Crystal; System; Theory; Remark; Result
As on Ga's site with added H near the interface of Al2O3 on cation-terminated In0.5Ga0.5As(001); 0.6 Å into the In0.5Ga0.5As from interface 1, the upper cation-terminated (001) face of In0.5Ga0.5As against Al2O3; DFT-HSE06; "one site in one model; the passivant doesn't stay bonded at the defect; not checked against measurements"; "binding energy Eb referenced to an isolated H atom, positive for a bound state, with the defect charge unchanged at +2 1.65 eV; binding energy Eb referenced to an isolated H atom, positive for a bound state, with the defect charge unchanged at 0 2.00 eV"
Ge dangling bond with O_3 back-bonding and an added H, near the GeO2-on-Ge(001) interface; distance from interface 2 into the amorphous GeO2: 3.6 Å; DFT-HSE06; "one site in one model; a lower structure may be missing; not checked against measurements"; "Eb vs. free H atom (EF = EV of Ge, positive if bound) 3.51 eV; binding energy Eb with respect to a free H atom (EF at the Ge CBM, Eb > 0 if bound) 3.49 eV"
Pt on Si's site with added H near the interface of SiO2 on Si(001); 3.6 Å into the Si from interface 1; DFT-r2SCAN; "one site in one model; not checked against measurements"; "binding energy Eb referenced to an isolated H atom, positive for a bound state, with the defect charge unchanged at +1 2.48 eV; binding energy Eb referenced to an isolated H atom, positive for a bound state, with the defect charge unchanged at 0 2.30 eV; binding energy Eb referenced to an isolated H atom, positive for a bound state, with the defect charge unchanged at -1 2.50 eV; binding energy Eb referenced to an isolated H atom, positive for a bound state, with the defect charge unchanged at -2 2.39 eV; Eb vs. free H atom (EF = EV of Si, positive if bound) 2.35 eV; binding energy relative to an isolated H atom with the Fermi level at Si midgap (positive = bound) 2.30 eV"
P_C–H complex near the SiO2/4H-SiC(11-20) interface; 2.1 Å deep in the 4H-SiC, measured from interface 1; DFT-HSE06; "one site in one model; includes a wider rearrangement of the stack; not checked against measurements"; E_bind relative to an isolated H atom (Fermi energy at the 4H-SiC VBM, positive for exothermic binding) 3.16 eV
V_O + H near the HfO2/GaN(0001) interface; interface 1 between GaN (Ga face, (0001)) and amorphous HfO2, 0.8 Å into the HfO2; DFT-r2SCAN; "one site in one model; includes a wider rearrangement of the stack; not checked against measurements"; "binding energy Eb referenced to an isolated H atom, positive for a bound state, with the defect charge unchanged at +1 3.62 eV; binding energy Eb referenced to an isolated H atom, positive for a bound state, with the defect charge unchanged at 0 1.32 eV; binding energy Eb referenced to an isolated H atom, positive for a bound state, with the defect charge unchanged at -1 2.81 eV; energy gain on capture of a neutral H atom from vacuum (Fermi level at the GaN conduction-band minimum, positive if exothermic) 2.73 eV"
N on O's site with added H near the interface of amorphous Al2O3 on amorphous InGa3Zn2O8; 6.3 Å into the amorphous InGa3Zn2O8 from interface 1; DFT-HSE06; "one site in one model; includes a wider rearrangement of the stack; its depth differs with its charge; not checked against measurements"; binding energy Eb referenced to an isolated H atom, positive for a bound state, with the defect charge unchanged at +2 3.74 eV
O-site N with added H close to the a-HfO2/a-In2O3 interface; distance from interface 1 into the amorphous In2O3: 2.3 Å; DFT-r2SCAN; "one site in one model; includes a wider rearrangement of the stack; not checked against measurements"; binding energy Eb referenced to an isolated H atom, positive for a bound state, with the defect charge unchanged at +2 3.58 eV
V_O with added H near the a-Al2O3/a-InGaZnO4 interface; distance from interface 2 into the amorphous InGaZnO4: 2.5 Å; HISS; "one site in one model; the defect moves or rebonds away from this site; a lower state of another sort isn't counted; a lower structure may be missing; the passivant doesn't stay bonded at the defect; includes a wider rearrangement of the stack; not checked against measurements"; "Eb(H) at EF = EV of a-InGaZnO4 (vs. free H atom, Eb > 0 means bound) 5.56 eV; energy gain on capture of a free H atom (positive if bound), Fermi level at the centre of the a-InGaZnO4 gap 3.78 eV"
O-site N with added H close to the a-SiO2/a-InGaZnO4 interface; distance from interface 1 into the amorphous InGaZnO4: 1.3 Å; DFT-r2SCAN; "one site in one model; the passivant doesn't stay bonded at the defect; its depth differs with its charge; not checked against measurements"; binding energy Eb referenced to an isolated H atom, positive for a bound state, with the defect charge unchanged at +1 5.00 eV
W on Ga's site with added H near the interface of amorphous HfO2 on amorphous InGaZnO4; 1.4 Å into the amorphous InGaZnO4 from interface 1; HISS; "one site in one model; includes a wider rearrangement of the stack; an unsure charge correction; not checked against measurements"; "Eb(H) at EF = EV of a-InGaZnO4 (vs. free H atom, Eb > 0 means bound) 6.17 eV; energy gain on capture of a free H atom (positive if bound), Fermi level at the centre of the a-InGaZnO4 gap 4.40 eV; energy released on binding a free H atom, with the Fermi level at the conduction-band minimum of amorphous InGaZnO4 2.62 eV"
an N dangling bond (backed by two Si) with added H near the interface of Si3N4 on the polar faces of GaN; 2.7 Å into the amorphous Si3N4 from interface 1, the Ga face, (0001), of GaN against Si3N4; DFT-HSE06; "one site in one model; a lower structure may be missing; not checked against measurements"; "H removal energy referenced to the free atom at EF = (Ec + Ev)/2 of GaN (positive if bound) 4.44 eV; energy gain on capture of a neutral H atom from vacuum (Fermi level at the GaN conduction-band minimum, positive if exothermic) 2.83 eV"
an S vacancy with added H near the interface of h-BN on monolayer MoS2; 1.5 Å into the monolayer MoS2 from interface 1; r2SCAN+rVV10; "one site in one model; the defect moves or rebonds away from this site; includes a wider rearrangement of the stack; not checked against measurements"; "binding energy Eb referenced to an isolated H atom, positive for a bound state, with the defect charge unchanged at 0 2.70 eV; E_bind (free H atom reference, >0 = bound), EF = E_VBM of single-layer MoS2 3.30 eV; Eb relative to an isolated H atom (positive if bound), EF at midgap of monolayer MoS2 2.70 eV"
As on Si's site with added H near the interface of SiO2 on Si0.75Ge0.25(001) strained to Si; d_int = 3.5 Å (in Si0.75Ge0.25, from interface #1); DFT-r2SCAN; "one site in one model; not checked against measurements"; binding energy Eb referenced to an isolated H atom, positive for a bound state, with the defect charge unchanged at +1 0.87 eV
O vacancy near the HfO2-on-Si(001) interface after H addition to the defect; depth 6.5 Å into a-HfO2 above interface 1, the upper Si(001) face; DFT-HSE06; "one site in one model; not checked against measurements"; "binding energy Eb referenced to an isolated H atom, positive for a bound state, with the defect charge unchanged at +1 3.67 eV; binding energy Eb with respect to a free H atom (EF at the Si CBM, Eb > 0 if bound) 3.67 eV"
O-site N with added H close to the a-Al2O3/a-In3GaZn2O8 interface; distance from interface 1 into the amorphous In3GaZn2O8: 2.4 Å; DFT-r2SCAN; "one site in one model; not checked against measurements"; "binding energy Eb referenced to an isolated H atom, positive for a bound state, with the defect charge unchanged at 0 4.68 eV; energy released on binding a free H atom, with the Fermi level at the conduction-band minimum of amorphous In3GaZn2O8 4.68 eV"
W on Ga's site with added H near the interface of amorphous Al2O3 on β-Ga2O3(-201); distance into β-Ga2O3 from interface 1: 0.3 Å; DFT-r2SCAN; "one site in one model; not checked against measurements"; "binding energy Eb referenced to an isolated H atom, positive for a bound state, with the defect charge unchanged at +1 2.24 eV; binding energy Eb referenced to an isolated H atom, positive for a bound state, with the defect charge unchanged at 0 2.90 eV; binding energy (positive if bound) relative to a free H atom (Fermi level at the CBM of β-Ga2O3) 2.24 eV"